Q: What does r²SCAN give for TiMn2B4 in Immm?
A: The optical reflectivity R at 450 nm is 49 %, the optical reflectivity R at 550 nm is 54 %, the optical reflectivity R at 633 nm is 55 % and the optical reflectivity R at 650 nm is 55 %.